crystal & symmetry & functional & cohesive energy by AFQMC [eV per atom] & share of the cohesive energy that comes from correlation [%] \\
\hline
CdInAsS & R3m, No. 160 & AFQMC on cohesion (with the RPA's size correction) & 2.98 & 45 \\
KGe2N3 & Cmc21 & AFQMC on cohesion (with the RPA's size correction) & 4.19 & 52.5 \\
MgScAlO$_{4}$ & R3m, No. 160 & AFQMC on cohesion (with the RPA's size correction) & 6.283 & 29 \\
NaPbF$_{3}$ & R3c, No. 161 & AFQMC on cohesion (with the RPA's size correction) & 4.06 & 34.5 \\